Computed values

Within r²SCAN, a (100) slab of F1 Lu1 O3 Se1 (space group P21/m) is found to have a surface energy of 0.54 J/m². A (010) slab of Cd5 Se1 Te4 (space group Imm2) was studied in r2SCAN+rVV10, where its surface energy equals 0.37 J/m². A (130) slab of C2 Nb4 P1 (space group Cmcm) was studied in r²SCAN, where its surface energy equals 1.65 J/m². Within r²SCAN, the (111) surface of B2 CoAl (space group Pm-3m) is found to have a surface energy of 2.61 J/m². A (10-14) slab of Ba1 Gd1 O3 (space group R-3c) was studied in r2SCAN+rVV10, where its surface energy equals 0.81 J/m². The (111) surface of YVO4 (space group Cmcm) was studied in r²SCAN, where its surface energy equals 0.85 J/m². Within r2SCAN+rVV10, a (101) slab of Cd1 Hg2 Se3 (space group Cc) is found to have a surface energy of 0.36 J/m². The (111) surface of NbOsSi (space group Pnma) was studied in r²SCAN, where its surface energy equals 2.48 J/m².